bare TiN(100) versus amorphous SiO2 with 4.1 OH per nm², initial uptake of HfCl4 after the inhibitor aniline (100 Pa; a layer with a one-molecule gap in each cell wherever it stays), precursor at 10 Pa; transition-state theory on r²SCAN+rVV10 (no better than guessing on published processes) (remark: this method missed its lab check on sticking probabilities; first steps on ideal surfaces, not a film's selectivity; one patch of a glass that a learned potential made; the slab has a lower form; this approach missed its lab check on selectivity; uptake on TiN(100) is rough); log10 of the uptake rate on TiN(100) over that on SiO$_{2}$ at 150 °C -2.5; log10 of the uptake rate on TiN(100) over that on SiO$_{2}$ at 250 °C -2.7; log10 of the uptake rate on TiN(100) over that on SiO$_{2}$ at 350 °C -2.8